Formula & System & Theory & Largest Cl-Ta-N angle [degrees] \\
\hline
gaseous TaCl4(NH2)⁺ & doublet, cation of: amidotetrachlorotantalum & ωB97X-D3(BJ) & 176 \\
gaseous TaCl5(NCMe) & name: (acetonitrile)pentachlorotantalum & ωB97X-D3(BJ) & 180 \\